DFT results

When the aqueous oxidation of the Si-Si bond of SiH2-SiH2 in the ring SiH2(SiH2)4 (a cluster model of amorphous silicon) by H2O2 (3 further explicit waters, etchant at 1 mol/L, an alternative to the lowest path found, one-step oxidation) is calculated with ωB97M-V/C-PCM//B3LYP-D4 (remark: this method missed its lab check), the Δ‡G at 25 °C (greatest increase from the reactants or any preceding local minimum) is 148.0 kJ/mol.
We ran ωB97M-V/SMD//B3LYP-D4 on the aqueous cleavage of the Si-Si bond of SiH-Si at a corner of a ten-atom silicon cage capped with H, as on a (111) face (a cluster model of silicon), by OH⁻ with N(CH₃)₄⁺ (3 further explicit waters, etchant at 1 mol/L, its parts already together, associative path) (remark: this method missed its lab check) and found that its Δ‡G at 25 °C (greatest increase from the reactants or any preceding local minimum) is 49.8 kJ/mol and its log10 of the pseudo-first-order Eyring rate constant per bond in s⁻¹ at 25 °C and 1 mol/L preassociated etchant is 4.1.
When the aqueous cleavage of the Si-O bond of Si(OSiH3)2(OH)-OH (a cluster model of SiO2) by HO2⁻ (keeping its O-O bond) (3 further explicit waters, etchant at 1 mol/L, associative path) is calculated with LC-ωPBE-D3(BJ)/SMD//B3LYP-D4 (remark: this method missed its lab check), the Δ‡G at 25 °C (greatest increase from the reactants or any preceding local minimum) is 69.6 kJ/mol and the log10 of the reaction rate per bond in 1/s from the Eyring equation at 25 °C with 1 M etchant is 0.6.
We ran LC-ωPBE-D3(BJ)/SMD//B3LYP-D4 on V–O bond cleavage in VO(OH)₂-OVO(OH)₂ (a cluster model of V₂O₅) by H₂O₂ in aqueous solution with the reagent's O–O bond left intact (3 further explicit waters, etchant at 1 mol/L, a path on which the metal first binds the new group) (remark: this method missed its lab check; the metal has fewer neighbors than in many solids, so may react far more easily than its film; the metal may hold too few waters; ωB97M-V's barriers on metals are below measured ones; forms with a further bridge, which can be much lower, were left out) and found that its Δ‡G at 25 °C (greatest increase from the reactants or any preceding local minimum) is 41.1 kJ/mol and its log10 of the reaction rate per bond in 1/s from the Eyring equation at 25 °C with 1 M etchant is 5.6.
We ran r2SCAN-D4/SMD//B3LYP-D4 on the aqueous oxidation of the Si-H bond of SiH2(OH)-H by peracetic acid (3 further explicit waters, etchant at 1 mol/L, multistep oxidation) (remark: this method missed its lab check) and found that its Δ‡G at 25 °C (greatest increase from the reactants or any preceding local minimum) is 53.0 kJ/mol and its log10 of the reaction rate per bond in 1/s from the Eyring equation at 25 °C with 1 M etchant is 3.5.
We ran PBE0-D3(BJ)/SMD//B3LYP-D4 on the aqueous reaction SiF₃-N(SiH₃)₂ + HF₂⁻ (Si–N scission, SiN_x cluster model) (4 further explicit waters, etchant at 1 mol/L, associative path) (remark: this method missed its lab check; ωB97M-V's Si-N barriers are far below those from measured etch rates) and found that its Δ‡G at 25 °C (greatest increase from the reactants or any preceding local minimum) is 34.9 kJ/mol and its log10 of the reaction rate per bond in 1/s from the Eyring equation at 25 °C with 1 M etchant is 6.7.
We ran ωB97M-V/C-PCM//B3LYP-D4 on the splitting of the silicon model compound Si(SiH₃)(OH)₂-SiH₃ at the Si-Si bond by the F⁻ anion in water (2 further explicit waters, etchant at 1 mol/L, associative path) (remark: this method missed its lab check) and found that its Δ‡G at 25 °C (greatest increase from the reactants or any preceding local minimum) is 27.0 kJ/mol and its log10 of the reaction rate per bond in 1/s from the Eyring equation at 25 °C with 1 M etchant is 8.1.
When Ge–Si bond cleavage in GeH₂(OH)-SiH₃ (a cluster model of SiGe) by aqueous F⁻ in the presence of NH₄⁺ (3 further explicit waters, etchant at 1 mol/L, its parts already together, associative path) is calculated with r2SCAN-D4/SMD//B3LYP-D4 (remark: this method missed its lab check; ωB97M-V's barriers for Ge and SiGe are far above those from measured etch rates), the Δ‡G at 25 °C (greatest increase from the reactants or any preceding local minimum) is 136.3 kJ/mol and the log10 of the pseudo-first-order Eyring rate constant per bond in s⁻¹ at 25 °C and 1 mol/L preassociated etchant is -11.1.
We ran ωB97M-V/SMD//B3LYP-D4 on Si(GeH₃)(OH)F–GeH₃ + H2O (aqueous Si–Ge cleavage, SiGe cluster model) (3 further explicit waters, in pure water, associative path) (remark: this method missed its lab check; ωB97M-V's barriers for Ge and SiGe are far above those from measured etch rates) and found that its Δ‡G at 25 °C (greatest increase from the reactants or any preceding local minimum) is 69.5 kJ/mol and its log10(k_Eyring/s⁻¹) per bond at 25 °C in pure water is 0.6.
We ran LC-ωPBE-D3(BJ)/SMD//B3LYP-D4 on aqueous-phase Si–O bond scission by HF + H₃O⁺ in the SiO₂ model cluster Si(OH)₃-OSi(OSiH₃)₃ (3 further explicit waters, etchant at 1 mol/L, its parts already together, associative path) (remark: this method missed its lab check) and found that its Δ‡G at 25 °C (greatest increase from the reactants or any preceding local minimum) is 65.2 kJ/mol and its log10 of the pseudo-first-order Eyring rate constant per bond in s⁻¹ at 25 °C and 1 mol/L preassociated etchant is 1.4.
When the aqueous cleavage of the Ge-O bond of GeF3-OSiH3 (a cluster model of SiGe's oxide) by H3PO4 (3 further explicit waters, etchant at 1 mol/L, an alternative to the lowest path found, associative path) is calculated with PBE0-D3(BJ)/SMD//B3LYP-D4 (remark: this method missed its lab check; rough, as a constrained structure stands in for a saddle), the Δ‡G at 25 °C (greatest increase from the reactants or any preceding local minimum) is 48.1 kJ/mol.
When the aqueous oxidation of the Si-As bond of SiH2(OH)-AsH2 (a cluster model of arsenic-doped silicon) by H2O2 with NH3 (3 further explicit waters, etchant at 1 mol/L, its parts already together, multistep oxidation) is calculated with PBE0-D3(BJ)/SMD//B3LYP-D4 (remark: this method missed its lab check), the Δ‡G at 25 °C (greatest increase from the reactants or any preceding local minimum) is 45.7 kJ/mol and the log10 of the pseudo-first-order Eyring rate constant per bond in s⁻¹ at 25 °C and 1 mol/L preassociated etchant is 4.8.
We ran ωB97M-V/C-PCM//B3LYP-D4 on the aqueous cleavage of the Si-N bond of Si(NH2)(OH)2-NHSiH3 (a cluster model of silicon nitride) by HO2⁻ (keeping its O-O bond) (3 further explicit waters, etchant at 1 mol/L, an alternative to the lowest path found, associative path) (remark: this method missed its lab check; ωB97M-V's Si-N barriers are far below those from measured etch rates) and found that its Δ‡G at 25 °C (greatest increase from the reactants or any preceding local minimum) is 59.5 kJ/mol.
We ran PBE0-D3(BJ)/SMD//B3LYP-D4 on HBr attack on an Al(OH)₂(H₂O)-AsH₂ cluster representing AlAs with Al–As bond rupture in aqueous medium (3 further explicit waters, etchant at 1 mol/L, its parts already together, direct path with no adduct) (remark: this method missed its lab check; the metal has fewer neighbors than in many solids, so may react far more easily than its film; the metal may hold too few waters; ωB97M-V's barriers on metals are below measured ones) and found that its Δ‡G at 25 °C (greatest increase from the reactants or any preceding local minimum) is 34.4 kJ/mol and its log10 of the pseudo-first-order Eyring rate constant per bond in s⁻¹ at 25 °C and 1 mol/L preassociated etchant is 6.8.
When Ge–Ge bond oxidation in Ge(GeH₃)₃-GeH₃ (a germanium cluster model) by H₂SO₅ in aqueous solution (3 further explicit waters, etchant at 1 mol/L, its parts already together, one-step oxidation) is calculated with PBE0-D3(BJ)/SMD//B3LYP-D4 (remark: this method missed its lab check; ωB97M-V's barriers for Ge and SiGe are far above those from measured etch rates), the Δ‡G at 25 °C (greatest increase from the reactants or any preceding local minimum) is 124.6 kJ/mol and the log10 of the pseudo-first-order Eyring rate constant per bond in s⁻¹ at 25 °C and 1 mol/L preassociated etchant is -9.0.
When the aqueous cleavage of the Ge-Si bond of GeH2(OH)-SiH3 (a cluster model of SiGe) by water (helped by NH3) (3 further explicit waters, etchant at 1 mol/L, direct path with no adduct) is calculated with ωB97M-V/SMD//B3LYP-D4 (remark: this method missed its lab check; ωB97M-V's barriers for Ge and SiGe are far above those from measured etch rates), the Δ‡G at 25 °C (greatest increase from the reactants or any preceding local minimum) is 125.4 kJ/mol, the log10 of the reaction rate per bond in 1/s from the Eyring equation at 25 °C with 1 M etchant is -9.2 and the log10 k_Eyring (second order, per bond, k in L mol⁻¹ s⁻¹, dilute limit, 25 °C) is -9.2.
We ran LC-ωPBE-D3(BJ)/SMD//B3LYP-D4 on aqueous-phase Hf–O bond breaking by HF in the Hf(OH)₃-OY(OH)₂(H₂O) cluster modelling doped or mixed-composition HfO₂ (3 further explicit waters, etchant at 1 mol/L, a path on which the metal first binds the new group) (remark: this method missed its lab check; a structure keeps a stray imaginary mode; the metal has fewer neighbors than in many solids, so may react far more easily than its film; the metal may hold too few waters; ωB97M-V's barriers on metals are below measured ones; forms with a further bridge, which can be much lower, were left out) and found that its Δ‡G at 25 °C (greatest increase from the reactants or any preceding local minimum) is 53.2 kJ/mol and its log10 of the reaction rate per bond in 1/s from the Eyring equation at 25 °C with 1 M etchant is 3.5.
When the Si–N bond-breaking reaction between H₃PO₄ and Si(NHSiH₃)(NH₂)₂-NH₂ (silicon nitride in the cluster approximation) under aqueous conditions (3 further explicit waters, etchant at 1 mol/L, associative path) is calculated with ωB97M-V/SMD//B3LYP-D4 (remark: this method missed its lab check; ωB97M-V's Si-N barriers are far below those from measured etch rates), the effective activation Gibbs energy at 25 °C (maximum rise above the lowest preceding minimum, reactants and off-path minima included) is 37.9 kJ/mol.
We ran ωB97M-V/SMD//B3LYP-D4 on the aqueous cleavage of the Si-O bond of Si(OH)3-OSi(OSiH3)3 (a cluster model of SiO2) by HF2⁻ (3 further explicit waters, etchant at 1 mol/L, an alternative to the lowest path found, associative path) (remark: this method missed its lab check) and found that its Δ‡G at 25 °C (greatest increase from the reactants or any preceding local minimum) is 53.7 kJ/mol.
When the aqueous cleavage of the Si-N bond of Si(NHSiH3)2F-NHSiH3 (a cluster model of silicon nitride) by water (helped by HF) (3 further explicit waters, etchant at 1 mol/L, associative path) is calculated with r2SCAN-D4/SMD//B3LYP-D4 (remark: this method missed its lab check; another of the molecules may react from a side branch more easily; ωB97M-V's Si-N barriers are far below those from measured etch rates), the Δ‡G at 25 °C (greatest increase from the reactants or any preceding local minimum) is 48.6 kJ/mol and the log10 of the reaction rate per bond in 1/s from the Eyring equation at 25 °C with 1 M etchant is 4.3.
We ran LC-ωPBE-D3(BJ)/SMD//B3LYP-D4 on the Si-O bond scission of the OSG cluster model Si(CH₃)₂(OH)-OSi(OH)₃ by aqueous HO₂⁻ (the HO₂⁻ O-O bond preserved) (3 further explicit waters, etchant at 1 mol/L, associative path) (remark: this method missed its lab check) and found that its Δ‡G at 25 °C (greatest increase from the reactants or any preceding local minimum) is 68.2 kJ/mol and its log10 of the reaction rate per bond in 1/s from the Eyring equation at 25 °C with 1 M etchant is 0.8.
We ran r2SCAN-D4/SMD//B3LYP-D4 on the reaction GeH₃-OH + H2O (Ge–O cleavage, aq) (3 further explicit waters, in pure water, associative path) (remark: this method missed its lab check) and found that its Δ‡G at 25 °C (greatest increase from the reactants or any preceding local minimum) is 83.2 kJ/mol and its log10(k_Eyring/s⁻¹) per bond at 25 °C in pure water is -1.8.
We ran ωB97M-V/SMD//B3LYP-D4 on the aqueous cleavage of the Si-Ge bond of SiH2(GeH3)-GeH3 (a cluster model of SiGe) by OH⁻ (2 further explicit waters, etchant at 1 mol/L, associative path) (remark: this method missed its lab check; ωB97M-V's barriers for Ge and SiGe are far above those from measured etch rates) and found that its Δ‡G at 25 °C (greatest increase from the reactants or any preceding local minimum) is 41.3 kJ/mol, its log10 of the reaction rate per bond in 1/s from the Eyring equation at 25 °C with 1 M etchant is 5.5 and its log10 k_Eyring (second order, per bond, k in L mol⁻¹ s⁻¹, dilute limit, 25 °C) is 5.5.
When the Ga-N bond cleavage of Ga(OH)₂(H₂O)-NHGa(OH)₂(H₂O) by aqueous H₂O₂ on a path conserving the O-O bond of H₂O₂, with Ga(OH)₂(H₂O)-NHGa(OH)₂(H₂O) a cluster model of GaN (3 further explicit waters, etchant at 1 mol/L, a path on which the metal first binds the new group) is calculated with ωB97M-V/SMD//B3LYP-D4 (remark: this method missed its lab check; the metal has fewer neighbors than in many solids, so may react far more easily than its film; the metal may hold too few waters; ωB97M-V's barriers on metals are below measured ones; forms with a further bridge, which can be much lower, were left out), the Δ‡G at 25 °C (greatest increase from the reactants or any preceding local minimum) is 76.0 kJ/mol and the log10 of the reaction rate per bond in 1/s from the Eyring equation at 25 °C with 1 M etchant is -0.5.